Calculated properties

monoclinic ZrO₂, gallium incorporated on the zirconium sublattice paired with lanthanum incorporated on the zirconium sublattice (Ga_Zr–La_Zr), charge -1, spin 1/2, about C1 symmetry, nucleus: Zr with 7 O at 2.02 to 2.34 Å, 2.14 Å from the atom with the most spin | HSE (remark: this charge is never the stable one; the isotropic part is numerically unsure by about 3 MHz; the isotropic part lacks core polarization) | ⁹¹Zr Fermi contact term A_iso 3.37 MHz
amorphous Al₂O₃ film on amorphous In₃GaZn₂O₈, Al atom (bonded to 4 O at 1.74 to 1.84 Å; 2.1 Å from the defect's centre; 5.0 Å into the amorphous Al2O3 from the interface) at an O vacancy (charge 0; 5.2 Å into the amorphous Al2O3 from the interface) in a stack | r2SCAN ΔSCF on HSE06 geometries (remark: atoms' shifts narrowly missed their lab check; one small model of the interface; the frozen core made Al's shifts 12% off in test molecules) | Al 2p core-level shift relative to the same atom in the defect-free structure -0.21 eV
zinc-blende GaAs, interstitial molybdenum atom (Moᵢ), in the lowest-energy configuration along its migration path | HSE (remark: the same calculation in r2SCAN missed its lab check) | V_rel (q = 0) 6.2 Å^3
cubic RuAl (Pm-3m, cubic), atomic N_ads on the (110) face, bulk-terminated stepped (5 4 -1) surface, step edge along [1-11], terrace width 10.9 Å, one N per 10.3 Å of step length, step site coordinated to 1 Ru on the terrace, 1 Ru at the step edge, and 1 Ru plus 1 Al at the foot of the step | GGA-PBEsol (remark: not checked against measurements) | relative energy ΔE with respect to the most favorable terrace site -0.25 eV
aqueous conversion of [Sc(H3SiO4)(OH)(H2O)4]⁺ (octahedral, singlet, ligand bound by 1 O, protonated at O ×3) to [Sc(H3SiO4)(OH)(H2O)6]⁺ (dodecahedral, singlet, ligand bound by 1 O, protonated at O ×3), balanced by liquid water; ligand, in any protonation state: silicate | PBE0-D3(BJ)/SMD//B3LYP-D4 with no outer waters (remark: not checked against measurements; a structure keeps a stray imaginary mode) | Gibbs energy change under standard-state conditions at 25 °C 50.2 kJ mol⁻¹
4H-SiC (P6₃mc, hexagonal), chlorine incorporated on the carbon sublattice paired with magnesium incorporated on the silicon sublattice (Cl_C–Mg_Si), 4H polytype, charge +1, on the C site with 4 Si at 1.89 Å and the Si site with 4 C at 1.89 to 1.90 Å, atom: C with 3 Si at 1.81 to 1.83 Å and 1 Mg at 2.01 Å, 2.0 Å from the defect | r²SCAN | ground-state q_Bader(C) -2.75 e | change in C Bader charge relative to the perfect crystal -0.02 e
gas-phase ion-pair formation e⁻ + Co(CO)2(NO)(NMe3) → Co(CO)(NO)(NMe3)⁻ + CO⁺ + e⁻ | r2SCAN-D4//ωB97X-D3(BJ) (remark: not checked against measurements) | thermodynamic threshold (T = 0 K) 15.11 eV
amorphous Ga-Zn oxide (Ga:Zn = 1:1), Ga atom (bonded to 4 O; 2.38 Å from the defect) at interstitial H (charge +1; as a hydroxyl; nearest metals Ga at 2.4 Å, Ga at 2.5 Å, Zn at 2.8 Å, Zn at 2.8 Å and Ga at 3.0 Å) | HSE06 on r2SCAN geometries (remark: such values missed their lab check; a learned potential made the glass; the sign means little, as η is near 1) | ⁷¹Ga quadrupole coupling constant (C_Q) 9.1 MHz
indium zinc oxide (amorphous, 1 In per 3 Zn), Zn atom (bonded to 4 O; 2.96 Å from the defect) at an O vacancy (charge 0; the missing O was bonded to 1 In and 3 Zn; nearest metals Zn at 1.5 Å, Zn at 1.5 Å, In at 2.1 Å, Zn at 2.5 Å and Zn at 3.0 Å) | LAK on r2SCAN geometries (remark: such values missed their lab check; a learned potential made the glass; it may ionize in a larger cell) | C_Q(⁶⁷Zn) 32.7 MHz
InMe3 adsorbed on zinc-blende ZnS(110), with one H2S for each top Zn, a third of them split into SH and H, non-dissociative adsorption, θ = 0.82 nm⁻² | rev-vdW-DF2//r2SCAN+rVV10 (remark: not checked against measurements) | binding energy to the surface (negative if bound) -0.73 eV
reaction W(cyclo[CCHCHCHCHCH])* → W* + cyclo[CCHCHCHCHCH]* on Si-terminated tetragonal WSi2(112) precovered with 14.5 Si per nm², simulation cell of 1.24 nm² in the surface plane | harmonic transition-state theory on r2SCAN+rVV10//rev-vdW-DF2 (remark: the same calculation in rev-vdW-DF2 missed its lab check on clean surfaces' barriers; an adsorbed state may be short-lived; the surface itself rearranges; the layer rearranges into a lower form than its reference; the search may have missed a lower arrangement of the layer) | log10(k_rev/s⁻¹) at 300 °C, per site at unit coverages 3.5
the aqueous cleavage of the Si-O bond of Si(OH)3-OAl(OH)2(H2O) (a cluster model of a silicate of Al) by H3PO4, 3 further explicit waters, etchant at 1 mol/L, associative path | ωB97M-V/SMD//B3LYP-D4 (remark: this method missed its lab check; includes the metal's uptake of water; the metal may hold too few waters; forms with a further bridge, which can be much lower, were left out) | Eel(reactant complex) − Eel(separated reactants) -111.3 kJ mol⁻¹ | relative electronic energy of TS1 (Si–O formation and H transfer, separated reactants set to zero) -67.1 kJ mol⁻¹ | electronic energy of the intermediate (IM, adduct) relative to the separated-reactant asymptote -80.9 kJ mol⁻¹ | TS2 electronic energy (Si-O bond breaks, vs. free reactants) -48.9 kJ mol⁻¹
fluorine substituting for oxygen in amorphous gallium zinc oxide with Ga:Zn = 5:1, on a threefold-coordinated O site with Ga neighbors at 1.86, 1.86 and 1.95 Å in the pristine host | DD-PBE0 (remark: a learned potential made the glass; not checked against measurements; one site in one model; one of its charges may have a lower form) | transition level ε(+1/−1) measured down from the CBM 0.80 eV
Al₂O₃(1-102) (α phase) with a fluorinated surface of 8.2 terminal and 8.2 bridging F per square nanometre, etch step *AlF + *O + HF(g) + H2O(g) → *AlF-F + *O-H + H2O(g), where F is shared with Al (HF splitting its H-F bond over AlF and O, with H2O as the proton's relay), at a site with one Al that starts bonded to O at 1.83, O at 1.85, O at 1.88, O at 1.94, O at 2.00 and F at 1.93 Å, 1.22 nm² cell | rev-vdW-DF2//r2SCAN+rVV10 (remark: not checked against measurements; a barrierless path may exist; a better way to the gas may need less; a higher saddle may lie on the way; no saddle was found; other bonds change too; the surface is metastable, as it has a lower form) | forward barrier from the starting geometry of the path 3.40 eV
pre-reaction complex of the gas-phase protolysis WO₂(OH)Cl + H₂O → WO₂(OH)₂ + HCl, spin multiplicity 1 | r2SCAN-D4//ωB97X-D3(BJ) (remark: not checked against measurements) | 298 K enthalpy referenced to the isolated reactants -43.4 kJ mol⁻¹
amorphous phase of In-Ga-Zn-O with 2:1:2 cation stoichiometry, O atom (bonded to 1 In, 1 Ga and 1 Zn at 1.82 to 2.12 Å), sample 7, generated by quenching, no defect introduced | r²SCAN (remark: such values missed their lab check; a learned potential made the glass) | NQCC C_Q for ¹⁷O 5.30 MHz | η (EFG) 0.26